| compound | space group | case | theory | remark | result |
|---|---|---|---|---|---|
| BiSb3SeTe5 | Cm | - | PBE+D3(BJ) | - | volume 31.0 Å³ per atom |
| Zr2Hf4C5N | Pm | - | GGA-PBE | - | theoretical band gap 0.00 eV |
| Mo4S4SeTe3 | P3m1 | neutral sulfur vacancy (site 2 of 4), 36-atom host supercell, chemical potentials taken from the elemental phases | r²SCAN+D3(BJ) | - | formation energy 3.69 eV |
| AlGaIn2Sb4 | P1 | mercury on the gallium site, 1/4 substitution | r²SCAN | doubtful | substitution energy 0.95 eV |
| Cd3ZnTeSe2S | Cm | - | PBE+D3 | - | mean electron effective mass 0.07 electron masses |
| AlIn4P4As | R3m | (11-20) slab, 6.2-Å-thick slab | MS2 | - | ionization potential 5.43 eV |
| β-Nb2N | - | neutral nitrogen vacancy (site 2 of 2), 27 atoms per supercell | GGA-PBEsol | - | mean outward shift of the defect site's first shell of neighbours 0.014 Å; largest shift of a host atom 0.039 Å |
| Nb2CN | Imm2 | (100) surface, 9.0 Å film | PET-OMat-S (machine-learned potential) | - | surface energy 2.66 J/m² |
| Al4InP3As2 | Imm2 | (100) slab, 6.0-Å-thick slab | MACE-MPA-0 (machine-learned potential) | - | surface energy 0.69 J/m² |
| BiIn2 | P6_3/mmc | (11-20) slab, 11.0-Å-thick slab | GGA-PBE | - | surface energy 0.30 J/m² |
| LuVS6 | Pm | - | vdW-DF-C09 | - | formation energy -1.12 eV per atom |
| VTa2C3 | Immm | - | rSCAN | - | density of states within about 0.4 eV of the Fermi level 0.445 states/eV per atom |
| ZnMg3S3Se | Pmm2 | - | TASK | - | mean electron effective mass 0.33 electron masses |
| Sc2Ge2Te5 | P-3m1 | bromine on the tellurium site (next to 6 Ge), 1/20 substitution | rev-vdW-DF2 | - | lattice constant a 4.166 Å; lattice constant c 17.10 Å; mean distance from the doped site to its 6 nearest neighbours 3.031 Å; change in volume per atom 0.081 % |
| Ni2Cu2AlIn3 | I4mm | - | SevenNet-0 (machine-learned potential) | - | formation energy -0.13 eV per atom |
| Sn3Cd3Ni2Pt2 | Pm | - | MACE-MPA-0 (machine-learned potential) | - | bulk modulus 85 GPa |
| AlInNSb | P3m1 | - | GGA-PBEsol | - | theoretical band gap 0.00 eV |
| RuIr3O8 | Cmmm | (100) surface, 9.5 Å film | GGA-PBEsol | - | mean distance to the nearest neighbour 1.947 Å; distance between the film's outermost nuclei 8.756 Å; shortest distance between two atoms 1.865 Å |
| IrMoTi2Si4 | Pm | neutral silicon vacancy (next to 2 Ir, 1 Mo, 2 Si and 4 Ti), 32-atom host supercell, chemical potentials taken from the elemental phases | GGA-PBE | - | formation energy 1.05 eV |
| zinc-blende InAs | F-43m | - | revPBE | doubtful | highest zone-centre vibration of the computed cell 192.3 cm⁻¹ |
| AlGa3N4 | P3m1 | (11-20) slab, 4.7-Å-thick slab | HSE06@PBE | - | ionization potential 6.38 eV |
| CuPt-ordered InGaAs2 | R3m | neutral indium interstitial, 28-atom host supercell, chemical potentials taken from the elemental phases | PBE+D3 | doubtful: it includes the strain energy of another functional's geometry | formation energy 2.98 eV |
| alpha-Ga2O3 | R-3c | Ge substituting for Ga, 25% Ge | LAK | doubtful: the moment doesn't fit the electron count, so bands are partly filled on this k-mesh | net spin moment of the cell 0.750 μB; largest spin moment on one atom 0.272 μB |
| AlGaAs2 | P3m1 | mercury on the aluminum site, 1-in-9 doping, with -0.8% equibiaxial strain parallel to (0001) | WC | doubtful: it includes the strain energy of another functional's geometry | substitution energy 1.42 eV |
| HgAlInS2Se2 | C2 | Ag substituting for Hg, 1 in 5 | GGA-PBE | - | substitution energy 0.89 eV |
| K3CsSeS5 | Cm | - | PET-OMAD-S+D3(BJ) (machine-learned potential) | - | formation energy -0.99 eV per atom |
| Co2Ta9S6 | P-62m | - | revPBE | - | volume 18.3 Å³ per atom |
| greenockite (CdS) | - | gold on the cadmium site, 1/18 substitution | PET-OMat-S (machine-learned potential) | - | substitution energy 2.02 eV |
| In4Te3 | R-3m | (10-11) slab, 7.4-Å-thick slab | r²SCAN | - | work function 4.20 eV |
| Cd4SrBaP4 | C2/m | - | PET-MAD-S 1.6 (machine-learned potential) | - | formation energy -0.76 eV per atom |
| HgZnS2 | P3m1 | (11-20) surface, 5.9 Å film | SevenNet-0 (machine-learned potential) | - | surface energy 0.21 J/m² |
| BiSbO4 | Cmmm | - | GGA-PBE | - | lattice constant a 7.195 Å; lattice constant b 7.434 Å; lattice constant c 3.310 Å; density 7.406 g/cm³; mean distance to the nearest neighbour 2.073 Å; shortest distance between two atoms 1.973 Å |